Compound	Space group	System	Method	Remark	Result
YIrO4(001) slab	P2_1/c, monoclinic	film thickness 10.8 Å	hybrid DFT (HSE06)	doubtful: it includes the strain energy of another functional's geometry	surface energy 1.22 J/m²
chalcopyrite silver indium sulfide	I-42d, tetragonal	Ti atom occupying an In lattice site, 1-in-10 replacement	MS2	doubtful: it includes the strain energy of another functional's geometry	substitution energy -1.33 eV